Simulation summary

Formula & Symmetry & Method & Formation enthalpy [eV per atom] \\
\hline
Ba3Zr2HfO9 & P-3m1 & MACE-MPA-0 (machine-learned potential) & -3.43 \\